{"compound": "ZnAl2P2S", "space_group": "Pca21", "system": "carriers: holes", "method": "hybrid DFT (HSE06)", "min[E_VB1(k) − E_VB2(k)] for the top two valence bands near the VBM (HSE06) [eV]": 0.05}